{"compound": "antifluorite beryllium carbide", "system": "B on the C site", "method": "a hydrogen-like model (on r2SCAN+rVV10's band mass)", "remark": "a hydrogen-like estimate", "dopant acceptor ionisation energy from the valence-band edge [eV]": 0.05, "depth of the defect's deepest level from the nearer band edge [eV]": 0.05}
{"compound": "rhombohedral Ag2O6SiTe", "space_group": "R3, No. 146", "system": "Sb on the Te site", "method": "r2SCAN+rVV10, against HSE06's band edges", "dopant acceptor ionisation energy from the valence-band edge [eV]": 0.86, "depth of the defect's deepest level from the nearer band edge [eV]": 0.86}